{"formula": "InSc2Y2N5", "sg": "#12", "xc": "SCAN+rVV10", "remark": "doubtful: it includes the strain energy of another functional's geometry", "energy of formation [eV/atom]": -1.70}
{"formula": "TaZr2S6", "sg": "#12", "xc": "r2SCAN+rVV10", "energy of formation [eV/atom]": -1.64}
{"formula": "UNCl", "sg": "#129", "xc": "PBEsol", "energy of formation [eV/atom]": -1.63}
{"formula": "IrMoTaV", "sg": "#216", "xc": "r²SCAN", "energy of formation [eV/atom]": -0.39}
{"formula": "Sr2SnO4", "sg": "Fddd", "xc": "MACE-MPA-0 (machine-learned potential)", "energy of formation [eV/atom]": -2.48}
{"formula": "WSr3O6", "sg": "#12", "xc": "WC", "remark": "doubtful: it includes the strain energy of another functional's geometry", "energy of formation [eV/atom]": -2.80}
{"formula": "ReMoNb2S8", "sg": "#156", "xc": "rVV10", "energy of formation [eV/atom]": -0.91}
{"formula": "Au2Al2SeTe3", "sg": "C2", "xc": "PBEsol", "energy of formation [eV/atom]": -0.28}
{"formula": "Pb4Si3", "sg": "R3m", "xc": "SCAN", "remark": "doubtful: it includes the strain energy of another functional's geometry", "energy of formation [eV/atom]": 0.42}
{"formula": "LiBGeS4", "sg": "#5", "xc": "r²SCAN", "energy of formation [eV/atom]": -0.58}
{"formula": "GaZn3Sr4", "sg": "#25", "xc": "LDA", "remark": "doubtful: it relaxed to a cell whose proportions differ from the given one's by over 8%", "energy of formation [eV/atom]": -0.20}
{"formula": "NiZr3Hf3Sb2", "sg": "#189", "xc": "HSE06", "remark": "doubtful: it includes the strain energy of another functional's geometry", "energy of formation [eV/atom]": -0.67}
{"formula": "Ni3FeBa2P8", "sg": "#115", "xc": "PBEsol", "energy of formation [eV/atom]": -0.72}
{"formula": "Cd2Au", "sg": "#71", "xc": "PET-OMat-S (machine-learned potential)", "energy of formation [eV/atom]": -0.14}
{"formula": "ZrScN", "sg": "#187", "xc": "rMS-RPBEl", "remark": "doubtful: it includes the strain energy of another functional's geometry", "energy of formation [eV/atom]": -1.16}
{"formula": "Cu3Ag", "sg": "#129", "xc": "PET-MAD-S 1.6 (machine-learned potential)", "energy of formation [eV/atom]": 0.06}